| Compound | Space group | Case | measured | Method | Remark | Result |
|---|---|---|---|---|---|---|
| TaIrCu4 | F-43m | Ag substituting for Cu, 1 in 16 | - | DFT (r2SCAN) | - | density of states within about 0.4 eV of the Fermi level 0.326 states/eV per atom |
| VSnS4 | Imma | - | - | TM | doubtful: it includes the strain energy of another functional's geometry | energy of formation -0.68 eV/atom |
| cubic ZnCa (110) surface | Pm-3m, No. 221 | 10.2-Å-thick slab | - | hybrid DFT (HSE06) | - | work function 3.11 eV |
| 3R β-CuCNS | R3m, No. 160 | Sn_{Cu} defect, 1 out of 8 | - | hybrid DFT (HSE06) | doubtful: differences from other cells or methods may come from unequal k-meshes, smearings or other settings | largest spin moment on one atom 0.325 μB |
| tetragonal AlPd6Mn | P4/mmm, No. 123 | Al_{Mn}^0 defect, vs. pure elements, 32 atoms/cell | - | r2SCAN+rVV10 | doubtful: it includes the strain energy of another functional's geometry | defect formation energy -0.83 eV |
| tetragonal Pd3Sc2Mg (110) surface | P4/mmm, No. 123 | 9.3-Å-thick slab | - | DFT (PBEsol) | - | surface energy 1.30 J/m2 |
| orthorhombic RhNb | Pmma, No. 51 | In_{Nb} defect (site 1 of 2), 1 out of 12 | - | DFT (PBEsol) | - | substitution energy 0.49 eV |
| Nb2GaC | R-3m | - | - | PET-OMat-S (machine-learned potential) | - | energy of formation -0.47 eV/atom |
| hexagonal PdPt (11-20) surface | P-6m2, No. 187 | 9.5-Å-thick slab | - | hybrid DFT (HSE06) | - | calculated band gap 0.00 eV |
| rhombohedral In2Pd4LaMg (11-20) surface | R-3m, No. 166 | 6.8-Å-thick slab | - | DFT (r2SCAN) | - | surface energy 1.10 J/m2 |
| CaF2-type NiSi2 | - | Ag_{Si} defect, 1 out of 16 | - | GAM | - | density of states within about 0.4 eV of the Fermi level 0.233 states/eV per atom |
| rhombohedral MnB2TiO6 | R-3, No. 148 | - | - | DFT (PBEsol) | - | shear modulus (Hill average) 75.66 GPa; Young's modulus (Hill average) 194.1 GPa; elastic constant C11 325.1 GPa; elastic constant C12 105.4 GPa |
| In2VO5 | Cmcm | (010) surface, 10.7 Å film | - | hybrid DFT (HSE06) | - | ionization energy 5.02 eV |
| monoclinic Au2CuTe4 (110) surface | C2/m, No. 12 | 7.9-Å-thick slab | - | DFT (LDA) | doubtful: it includes the strain energy of another functional's geometry | surface energy 0.50 J/m2 |
| rhombohedral Au3BaSi | R3m, No. 160 | - | - | HSE03 | - | density of states within about 0.2 eV of the Fermi level 0.281 states/eV per atom |
| YIrBi | P31m | neutral Ir vacancy (next to 3 Bi and 6 Y), 27-atom cell | - | r2SCAN+D3(BJ) | - | density of states within about 0.4 eV of the Fermi level 0.420 states/eV per atom |
| tetragonal GaInCu2Pd2Hf2 | P-4m2, No. 115 | V_{Hf}^0 defect (14-fold site), vs. pure elements, 32 atoms/cell | - | DFT (LDA) | doubtful: it includes the strain energy of another functional's geometry | defect formation energy 2.63 eV |
| L12 Ni3Fe | Pm-3m | Mg substituting for Ni, 1 in 24 | - | vdW-DF2 | - | density of states within about 0.4 eV of the Fermi level 0.986 states/eV per atom; spin polarisation near the Fermi level -58.91 %; largest spin moment on one atom 2.737 μB |
| tetragonal Al3AsSb2 (100) surface | I-4m2, No. 119 | 10.6-Å-thick slab | - | hybrid DFT (HSE06) | - | calculated smallest direct gap 1.553 eV |
| triclinic ThCs2H2S4 | P-1, No. 2 | Se_{S} defect (next to 2 Th), 1 out of 16 | - | DFT (r2SCAN) | - | lattice constant a 4.168 Å; lattice constant b 7.692 Å; lattice constant c 9.233 Å; mean distance from the doped site to its 2 nearest neighbours 2.898 Å; change in volume per atom 0.910 % |
| monoclinic InCuPd4 | C2/m, No. 12 | - | - | DFT (PBEsol) | - | bulk modulus 176 GPa |
| rhombohedral Pt4La3 | R-3, No. 148 | Co_{Pt} defect (site 2 of 3), 1 out of 16 | - | hybrid DFT (HSE06) | - | substitution energy 3.18 eV |
| SnS2 | R-3m | - | SnS2 (CdI2 type, P-3m1): band gap 2.22 eV (single crystal, 300 K, indirect, allowed transitions, optical absorption) | SCAN+rVV10 | - | calculated widest gap near the Fermi level 1.664 eV; calculated gap between filled and empty levels 1.664 eV |
| tetragonal LaN2 | I4/mmm, No. 139 | V_{N}^0 defect, 24-atom simulation cell, La-rich chemical potentials | - | DFT (r2SCAN) | - | defect formation energy -1.85 eV |